Calculated properties

h-BN-like Al0.75Sc0.25N with 16.7% Gd substitution on the cation sublattice, layers constrained to be planar, zero external stress, random alloy modelled by one Al28Sc12Gd8N48 SQS
functional: r2SCAN+rVV10
effective coordination number of N: 4.1
mean bond length of N: 2.038 Å

wurtzite Al0.75Sc0.25N with Ga on 16.7% of the cation sites, (0001) film at 0% biaxial strain, one quasi-random Al28Sc12Ga8N48 cell
functional: r2SCAN+rVV10
effective coordination number of N: 3.8
mean bond length of N: 1.939 Å

zinc blende Al0.67Sc0.33N with Gd on 8.33% of the cation sites, stress-free, one quasi-random Al28Sc16Gd4N48 cell
functional: r2SCAN+rVV10
effective coordination number of N: 3.7
mean bond length of N: 1.973 Å

B-substituted wurtzite Ga0.75Sc0.25N (2.08% cation-site substitution), zero external stress, random alloy modelled by one Ga35Sc12BN48 SQS
functional: r2SCAN+rVV10
effective coordination number of N: 3.8
mean bond length of N: 1.960 Å

Ga-substituted wurtzite Al0.75Sc0.25N (8.33% cation-site substitution), (0001) film, equibiaxial strain +1%, one SQS realization, cell contents Al32Sc12Ga4N48
functional: r2SCAN+rVV10
effective coordination number of N: 3.8
mean bond length of N: 1.943 Å

zinc blende GaN with Ca on 4.17% of the cation sites and Zr on 4.17% of the cation sites, stress-free, one quasi-random Ga44Ca2Zr2N48 cell
functional: r2SCAN+rVV10
effective coordination number of N: 3.9
mean bond length of N: 1.957 Å

layered hexagonal phase of AlN containing calcium at 25% and titanium at 25% of the cation sites, constrained to stay flat, zero external stress, random alloy modelled by one Al24Ca12Ti12N48 SQS
functional: r2SCAN+rVV10
effective coordination number of N: 3.9
mean bond length of N: 2.005 Å

rock salt GaN with Zn on 25% of the cation sites and Hf on 25% of the cation sites, stress-free, one quasi-random Ga24Zn12Hf12N48 cell
functional: r2SCAN+rVV10
effective coordination number of N: 5.7
mean bond length of N: 2.158 Å